First-principles data

Q: What does r²SCAN give for the Σ9(5 5 11)/(1 1 13)[11̄0] asymmetric tilt GB in fcc Cu (remark: may depend on the cell's size)?
A: The d_min(Cu-Cu) is 2.34 Å.

Task: estimate the DD-PBE0 result for Cl occupying the oxygen site in underdense a-InGaZnO₄ (ρ = 5.53 g cm⁻³) (O site, original bond lengths 1.87 Å (Ga) and 2.11, 2.24, 2.42 Å (In), Fermi energy at the CBM, relative to ½Cl₂ and ½O₂) (remark: a learned potential made the glass; not checked against measurements; one site in one model).
Answer: E_form, charge state -1 3.19 eV

Q: What does rev-vdW-DF2 give for a 5-atom In cluster on bare α-Al2O3(0001) (lowest form found, unreacted with the surface) (remark: the same calculation in r2SCAN+rVV10 missed its lab check; the flat form isn't level)?
A: The average adatom–adatom binding energy per atom of the cluster, isolated-adatom reference (positive = attractive) is 0.48 eV, the E_(N−1) + E_1 − E_N (adsorbed clusters and isolated adatom) is 0.64 eV, the E_bind per atom, free-atom reference (positive = stable) is 2.07 eV and the fragmentation energy into adsorbed clusters of 3 and 2 atoms is 0.93 eV.

Q: What does r²SCAN give for a Zn atom (bonded to 4 O; 2.57 Å from the defect) at an O vacancy holding one H (charge +1; as H on metal; the missing O was bonded to 1 In and 3 Zn; nearest metals Zn at 1.7 Å, In at 2.1 Å, Zn at 2.2 Å, Zn at 2.5 Å and Zn at 3.1 Å) in In-Zn-O in the amorphous phase (In:Zn at. ratio 1:3) (remark: such values missed their lab check; a learned potential made the glass; the sign means little, as η is near 1)?
A: The ⁶⁷Zn NMR quadrupolar coupling parameter C_Q is 18.9 MHz and the quadrupolar asymmetry is 0.93.

Task: estimate the LC-ωPBE-D3(BJ)/SMD//B3LYP-D4 result for the reaction of H₂O₂ with SiH₂(SiH₃)₂ in water to give SiH(OOH)(SiH₃)₂ and H₂ (undissociated solutes at 1 mol L⁻¹ in pure water, no explicit solvent molecules) (remark: checked against only a few measurements).
Answer: Gibbs free energy of reaction at 25 °C -19.9 kJ mol⁻¹

Q: What does PBEsol on HSE06 geometries give for the carbon-carbon pair (C(N)–C(N)) in sinoite (Si₂N₂O) (charge +1, spin 1/2, about C1 symmetry, nucleus: N with 3 Si at 1.70 to 1.73 Å, 2.91 Å from the atom with the most spin) (remark: this charge is never the stable one)?
A: The isotropic part of the nitrogen-14 hyperfine tensor is 0.59 MHz, the b(¹⁴N) in A∥ = a + 2b is 1.94 MHz, the ¹⁴N quadrupole coupling constant e²qQ/h is -1.70 MHz and the Voronoi spin population of the atom is 0.038 electrons.

Task: estimate the r²SCAN result for GaN (wurtzite), Ca content 4.17% and Nb content 2.08% of cation sites (fully relaxed, single Ga₄₅Ca₂NbN₄₈ SQS) (remark: not checked against measurements).
Answer: c-axis longitudinal speed of sound under open-circuit conditions 7.79 km s⁻¹

Q: What does RPBE//rev-vdW-DF2 give for the reaction Al(CH3)(Cp)* → Al(Cp)* + CH3* on Al-terminated Al3Ti(110) (remark: this method puts whole depositions too far uphill)?
A: The reaction energy for separately adsorbed reactants and products is -0.21 eV.

Q: What does optB88-vdW on rev-vdW-DF2 geometries give for an ordered monolayer of the phosphonic acid C11H25O4P (R-PO(OH)2 → RPO3H* + H*, R = 11-hydroxyundecyl, H* on a surface anion) on clean monoclinic HfO₂(1̄11) (Γ = 4.58 molecules nm⁻², 2/cell) (remark: not checked against measurements; a proton has passed between the heads, so the equation gives their average form)?
A: The reaction energy per molecule relative to the uncoated surface and gas-phase molecules (negative = favorable) is -4.09 eV.

Q: What does a collision-limit estimate on ωB97M(2)//PBE0-D3(BJ) give for the gas-phase reaction YCp2(OMe) → YCp2 + OMe (remark: not checked against measurements)?
A: The log10 of the upper limit to the high-pressure-limit rate constant (s⁻¹) at 200 °C is -34.3, the log10 of the upper limit to the high-pressure-limit rate constant (s⁻¹) at 300 °C is -25.2 and the log10 of the upper limit to the high-pressure-limit rate constant (s⁻¹) at 400 °C is -18.7.

Q: What does HISS give for interstitial hydrogen close to the interface of SiO₂ with the (001) face of silicon (model 2) (0.1 Å into the Si from interface 2, bonded to 2 Si at charge +1, bonded to 1 Si at charge -1, Fermi level at the VBM of Si, against H2 molecules) (remark: one site in one model; includes a wider rearrangement of the stack; not checked against measurements)?
A: The E_form(q = +1) is -0.23 eV.

Q: What does PBE0-D3(BJ)//ωB97X-D3(BJ) give for dissociative electron ionisation of an isolated MoHCl₃ molecule into MoHCl₂⁺, atomic chlorine and 2 outgoing electrons (remark: not checked against measurements)?
A: The reaction threshold energy from thermochemistry at 0 K is 12.66 eV.

Task: estimate the rev-vdW-DF2 result for the surface reaction Si(CH₃)₂(OC(CF₃)(CHC(CF₃)(O)))(ads) → Si(CH₃)(OC(CF₃)(CHC(CF₃)(O)))(ads) + CH₃(ads) on Ru(0001) (remark: this method missed its lab check).
Answer: activation barrier relative to the adsorbed reactant 0.27 eV

Task: estimate the HSE06 result for Ru on In's site in bixbyite In2O3 [Ia-3] (in its lowest form at each charge) (remark: the supercell may bias an open shell's anisotropy; not checked against measurements).
Answer: algebraically smallest eigenvalue of P_ij, the elastic dipole tensor, in the 0 charge state (positive if the crystal expands) -6.6 eV, middle principal value of the elastic dipole tensor P_ij at q = 0 (positive = expands the crystal) -5.7 eV and P_1 in the 0 charge state (elastic dipole principal values ordered P_1 ≥ P_2 ≥ P_3, positive for dilatation of the crystal) -5.7 eV

Task: estimate the ωB97X-D3(BJ) result for gaseous WO2Br⁻ (singlet, anion of: bromodioxotungsten).
Answer: zero point energy (ZPE) 0.171 eV

Task: estimate the rev-vdW-DF2 result for the reaction MoCp(CO)* → Mo(Cp)* + CO* on Mo(111) (remark: this method missed its lab check).
Answer: activation barrier relative to the adsorbed reactant 0.12 eV

Q: What does harmonic transition-state theory on RPBE//rev-vdW-DF2 give for the reaction Ti(cyclo[CCHCHCHCHCH])(C6H6)* → Ti(C6H6)* + cyclo[CCHCHCHCHCH]* on Al-terminated γ-TiAl(110) (remark: may include the slab's own magnetism; the program warned about an electronic state)?
A: The common logarithm of the rate constant of the back reaction in s⁻¹ per site, at 300 °C and unit coverages is 7.6.

Task: estimate the CCSD(T)//ωB97X-D3(BJ) result for the gas-phase ion-pair formation e⁻ + CoFCl → CoCl⁺ + F⁻ + e⁻ (remark: not checked against measurements).
Answer: reaction threshold energy from thermochemistry at 0 K 10.52 eV

Q: What does harmonic transition-state theory on RPBE//rev-vdW-DF2 give for the reaction MoF₆* + H* → MoF₅* + HF* on Si-terminated Mo₅Si₃(110) (remark: a much lower path may exist; DFT didn't follow the whole path)?
A: The log10 of the forward rate constant in s⁻¹ at 200 °C, per site at unit coverages is -8.4, the log10 of the forward rate constant in s⁻¹ at 300 °C, per site at unit coverages is -4.7, the log10 of the forward rate constant in s⁻¹ at 400 °C, per site at unit coverages is -2.1 and the common logarithm of the rate constant of the back reaction in s⁻¹ per site, at 300 °C and unit coverages is -0.6.

Task: estimate the RPBE + dilute-defect thermodynamics with r2SCAN vibrations result for Si_Ni–Ni_i defect pair in Ni₂Si [Pnma, orthorhombic] (lowest-energy structure identified) (remark: not checked against measurements).
Answer: lg c_d at thermal equilibrium, 400 °C, stoichiometric material, c_d per lattice site -25.5, lg c_d at thermal equilibrium, 400 °C, +0.2 at.% Ni off stoichiometry, c_d per lattice site -28.2 and lg c_d at thermal equilibrium, 400 °C, +0.2 at.% Si off stoichiometry, c_d per lattice site -17.8

Task: estimate the LAK + Boltzmann transport with a constant relaxation time result for NbRhP [Pnma, orthorhombic] (r2SCAN-optimized geometry with lattice parameters b < a < c) (remark: the same calculation in r2SCAN missed its lab check on Hall coefficients for a constant mean free path; a component's sign depends on the scattering that is assumed).
Answer: ordinary low-field Hall coefficient R_H for B ∥ a at 295 K (negative for electrons) 0.251 ×10⁻¹⁰ m³/C, ordinary R_H (B ∥ b, B → 0, 295 K) -3.50 ×10⁻¹⁰ m³/C, ordinary Hall coefficient R_0 in the low-field limit (T = 295 K, H ∥ c, negative for electrons) 0.319 ×10⁻¹⁰ m³/C and ordinary R_H at 295 K (low-field limit, directional average, negative if electron-like) -0.975 ×10⁻¹⁰ m³/C

Task: estimate the HSE06 result for interstitial O in amorphous Ga-Zn oxide (Ga:Zn = 1:2) (at a site where it rests at charge 0 as a peroxide ion, with O bonded to Zn at 1.97 Å, Zn at 2.04 Å, Zn at 2.20 Å, and O bonded to Zn at 2.01 Å, Ga at 2.20 Å, Zn at 2.50 Å) (remark: a learned potential made the glass; not checked against measurements, and a related check on crystals missed; one site in one model; includes a lasting rearrangement of the glass).
Answer: (0/2-) thermodynamic transition level above the valence band edge 1.88 eV

Q: What does r2SCAN+rVV10 give for In2 cluster on H-terminated Si(111) (one H per top Si atom) (remark: this method missed its lab check; reactions weren't searched for, so a lower one may exist)?
A: The energy of the configuration with broken surface bonds relative to the lowest-energy intact one is -0.87 eV.

Task: estimate the harmonic transition-state theory on rev-vdW-DF2 result for cleavage of bromine from surface-bound WBr₂, with WBr and Br both staying adsorbed, on tetragonal WSi₂(112) terminated by silicon (remark: this method missed its lab check on barriers).
Answer: log10(k_f/s⁻¹) at 200 °C 8.4, log10(k_f/s⁻¹) at 300 °C 9.1, log10(k_f/s⁻¹) at 400 °C 9.6 and common logarithm of the rate constant of the back reaction in s⁻¹ per site, at 300 °C and unit coverages 6.4